Sc single atom on pristine GaSe monolayer, free-standing, where it lands, in a periodic sheet of 64 atoms / r²SCAN+rVV10 / HOMO energy referenced to vacuum at the atom-bearing face: -4.98 eV / LUMO level, with the atom-side vacuum level as zero: -4.13 eV
one Pt atom on free-standing pristine monolayer 1H-MoS2, at 6% biaxial tension, where it lands, in a periodic sheet of 81 atoms / HSE06+rVV10 on r²SCAN+rVV10 geometries / HOMO energy referenced to vacuum at the atom-bearing face: -5.91 eV / LUMO level, with the atom-side vacuum level as zero: -5.10 eV
one In atom on free-standing pristine monolayer h-BN, at 2% biaxial tension, where it lands, in a periodic sheet of 72 atoms / r²SCAN+rVV10 / HOMO energy referenced to vacuum at the atom-bearing face: -2.97 eV / LUMO level, with the atom-side vacuum level as zero: -2.40 eV
free-standing monolayer 1H-MoS2 at 2% biaxial tension with two S vacancies, one in each face and as close as possible, plus one adsorbed Ta atom, where it lands, in a periodic sheet of 79 atoms / HSE06+rVV10 on r²SCAN+rVV10 geometries / HOMO energy referenced to vacuum at the atom-bearing face: -5.69 eV / LUMO level, with the atom-side vacuum level as zero: -4.46 eV
single Re atom on freestanding GaS monolayer with one S vacancy in the top S layer, where it lands from above, in a periodic sheet of 63 atoms / HSE06+rVV10 on r²SCAN+rVV10 geometries / HOMO energy referenced to vacuum at the atom-bearing face: -6.49 eV / LUMO level, with the atom-side vacuum level as zero: -3.91 eV
1T-PtS2 monolayer, free-standing, with adjacent upper-face and lower-face S vacancies at minimum separation and one Zr atom, where it lands, in a periodic sheet of 46 atoms / r²SCAN+rVV10 / HOMO energy referenced to vacuum at the atom-bearing face: -5.68 eV / LUMO level, with the atom-side vacuum level as zero: -4.43 eV